First-principles data

Na3AlH6 (sodium hexahydroaluminate) in P21/c, monoclinic, at 300 K by DFT (r2SCAN) → lattice thermal conductivity (a) 2.1 W/(m K), lattice thermal conductivity (b) 2.3 W/(m K), lattice thermal conductivity (c) 2.4 W/(m K)